crystal, system, theory, remark, nuclear quadrupole coupling constant C_Q of ¹⁷O [MHz], η_Q
low-density a-InGaZnO4 (ρ = 5.53 g/cm³), "O atom (bonded to 3 In and 1 Zn; 3.64 Å from the defect) at an O vacancy (charge 0; the missing O was bonded to 3 In and 1 Zn; nearest metals In at 1.7 Å, Zn at 2.0 Å, In at 2.5 Å, In at 2.9 Å and In at 2.9 Å)", DFT (r2SCAN), "such values missed their lab check; a learned potential made the glass; the sign means little, as η is near 1", 2.14, 0.96